DFT results

Ni2CoAgIn2 in Amm2, No. 38 was studied in PBEsol, where its net magnetic moment equals 0.3 μB/atom.

ScIrCoSn in F-43m, No. 216 was studied in PBEsol+SOC, where its net magnetic moment equals 0.3 μB/atom.

Within HSE06, CoCrRhSe4 in Cm, No. 8 (FM configuration) is found to have a net magnetic moment of 0.6 μB/atom.

Within AM05, CaRhF6 in R-3m (remark: doubtful: the smearing may have much effect on the result) is found to have a net magnetic moment of 0.1 μB/atom.

Cu3TeO3F3 in R3, No. 146 was studied in PBEsol+D3(BJ), where its net magnetic moment equals 0.2 μB/atom.

Within optB88-vdW, V3MnGa2C2 in P-3m1, No. 164 (P-3m1-type order, 17% pairs of dissimilar atoms) is found to have a net magnetic moment of 0.3 μB/atom.

Within r²SCAN, W2CoPt2Ni in P4mm, No. 99 (in the unit cell of Fe2CoPt2Ni) is found to have a net magnetic moment of 0.4 μB/atom.

AlB2-type PuB2 (+3% axial strain in the [0001] direction) was studied in r²SCAN (remark: not the ground state), where its net magnetic moment equals 1.5 μB/atom.